Formula & System & Functional & Remark & Interfacial Hf–W contact density (Hf in the film, W in the electrode) [per nm²] & Shortest distance from a film hafnium atom to an electrode tungsten atom [Å] & Interatomic distance averaged over Hf(film)···W(electrode) contacts [Å] \\
\hline
short-circuited TiN(111)/Pca2_1-Hf$_{0.5}$Zr$_{0.5}$O$_2$(001)/TiN(111) heterostructure with each electrode terminated by its Ti plane & 8 cation planes thick, ordered alloy, rock-salt TiN strained to fit the film, abrupt single-domain model, polarization counted from cubic fluorite, with W in place of the metal of the electrode's first plane at its top interface, polarized toward the top interface, at the interface that the polarization points toward & r2SCAN+rVV10 & not checked against measurements & 12.6 & 2.84 & 3.21 \\